When the (11-20) surface of wurtzite InSb (P63mc) (9.1 Å film) is calculated with DFT (PBE), the VBM depth below vacuum is 4.7 eV. When InSb (F-43m) is measured, the ionisation energy is 4.77 eV.